| formula | space group | case | functional | remark | result | measured |
|---|---|---|---|---|---|---|
| verbeekite (PdSe₂) | - | - | r2SCAN+D3(BJ) | doubtful: the gap is so narrow that the bands may be crossed or inverted | theoretical lowest direct band-gap energy E_dir 0.059 eV | - |
| PuIn₃ intermetallic | P4/mmm | (001)-plane biaxial strain: +1.6% | PBEsol | not the ground state | cell volume per atom 24.4 Å3/atom | - |
| CrBiS₂ (chromium bismuth sulfide) | C2/m | - | SevenNet-l3i5 (machine-learned potential) | - | bulk modulus B 69 GPa | - |
| ST12 Si | - | - | LC-ωPBE | - | theoretical VBM–CBM gap 5.95 eV | Si (phase not stated): band gap 1.12 eV (near room temperature) |